First-principles data

Formula  Space group  System  Method  Remark  net magnetic moment μ [μ_B/atom]
(0001) MnFe2Ni2 surface  R-3m, No. 166  12.0 Å slab  BEEF-vdW  -  2.05
(100) Y2MnAsO8 surface  I-4m2, No. 119  7.1 Å slab  optPBE-vdW  -  0.17
VPtSSe3  Cm, No. 8  isolated sheet, 2 ML  LDA  -  0.14
(110) FeCo2Pt3Ni2 surface  P4mm, No. 99  9.4 Å slab  r²SCAN+rVV10  -  1.25
Mn2ZnC  -  (11-20) surface slab, thickness t ≈ 8 Å (ordered-cell indices), Fe substitution at the outermost Mn sites  PBEsol  -  0.84
RbMgCrBr6  -  (11-20) surface slab, thickness ≈ 10 Å, Cl substituted for the outermost Br  PBEsol  -  0.33
HfFeRhAl  -  (110) film, about 9 Å thick, with Tl for the outermost Al  PBEsol  -  0.16
(100) PuPd2Si2 surface  I4/mmm, No. 139  4.0 Å slab  PBEsol+SOC  not the ground state  0.98
Mn2NiAl3  P4/mmm, No. 123  -  r2SCAN  -  0.90
MnPd3Pt2  C2, No. 5  -  LDA (VWN)  not the ground state  0.75
(100) PuSbTe surface  P4/nmm, No. 129  10.7 Å slab  r2SCAN  -  1.61
(11-20) FeCoNi3 surface  R3m, No. 160  4.9 Å slab  PBEsol  -  1.34
Co2Pt  -  (110) film, about 7 Å thick ({100} on the underlying cubic axes), with Ni for the outermost Co  HSE06  doubtful: the cells may be in different spin or electronic states, so their differences needn't come from the stated change  1.20
Heusler GdCu2In  -  -  LDA  -  1.76
(100) LaFeCN surface  P4/nmm, No. 129  5.4 Å slab  PBEsol  -  0.29
NiRe2O8  P-3m1  -  rVV10  -  0.18
L10 MnAl  -  -  HSE06  -  1.83
MnC2O6  R-3, No. 148  isolated sheet, 2 ML  r²SCAN+rVV10  -  0.33
(110) zircon-type HoVO4 surface  -  5.0 Å slab  PBEsol  -  0.67
Rh2Co  -  (0001) surface slab, thickness ≈ 13 Å, indexed as {111} in the underlying cubic cell  LDA  -  0.54
WFeIr2  I4/mmm, No. 139  -  LDA+SOC  -  0.43
MnNiSn  F-43m, No. 216  -  HSE06  -  1.35
Hf2Co4Ga3  C2/m  (001) surface, 7.8 Å film  HSE06  -  0.63
(010) NaNiO2 surface  P21/c, No. 14  4.5 Å slab  PBEsol  -  0.21
TlMnCl3  Pnma  -  EV93  -  1.00
NiCu4  -  (110) surface slab, ~8 Å slab cut parallel to {210} of the cubic parent structure, with Ir occupying the outermost Cu sites  r2SCAN  -  0.37
CoNiCu  P4mm  (110) surface, 3.5 Å film  r2SCAN  -  0.94
RuFeIr3  C2/m  (100) surface, 9.7 Å film  r2SCAN  doubtful  0.54
CoPt  -  (001) film, about 7 Å thick, with Rh for the outermost Pt  PBEsol  doubtful  1.33
(110) TiMnIrGe surface  F-43m, No. 216  10.5 Å slab  HSE06  -  0.40
(001) Fe2GeO5 surface  Cmcm, No. 63  4.7 Å slab  HSE06  -  1.00
TiCo4Ni  F-43m, No. 216  -  PBEsol  -  0.87